Computed values

tetragonal Fr4OsO4 in No. 87 by r2SCAN+rVV10 → formation energy -1.4 eV/atom
cubic HfCoIrAl in No. 216 by DFT (r2SCAN) → states at Fermi level with spin-orbit coupling 0.26 per eV per atom, cohesive energy with spin-orbit coupling 6.02 eV/atom
MgNb2Co3Bi3 in Cc by DFT (r2SCAN) → nearest neighbours (Nb–Co) 2.48 Å, nearest neighbours (Co–Bi) 2.57 Å, nearest neighbours (Mg–Co) 2.70 Å
monoclinic Ba5(AsO4)2(SO4)S in No. 6 by DFT (r2SCAN) → mean electron effective mass 0.52 m_e
cubic Rb2LiSbCl6 in No. 225 by r2SCAN+rVV10 → calculated least direct gap with spin-orbit coupling 3.54 eV
tetragonal BaGe2P2 in No. 105 by DFT (r2SCAN) → band centre from the valence band top (filled shells, P 3p) -2.40 eV
tetragonal Hf2Pd in No. 139 by DFT (r2SCAN) → plasma frequency 4.78 eV, rms Fermi velocity 5.44 ×10⁵ m/s, resistivity times mean free path 12.0 ×10⁻¹⁶ Ω m², lowest plasma frequency 4.64 eV, highest plasma frequency 4.84 eV, resistivity times mean free path along best axis 11.9 ×10⁻¹⁶ Ω m²
Ba3Al2Si4 in C2/m by DFT (r2SCAN) → mean Bader basin volume (Ba) 27.6 Å³, mean Bader basin volume (Al) 10.4 Å³, mean Bader basin volume (Si) 33.0 Å³